{"compound": "Gd3Ni3IrGa2", "space_group": "C2/m", "method": "r²SCAN", "remark": "the magnetic order is undecided", "magnetic moment [μB/atom]": 2.40}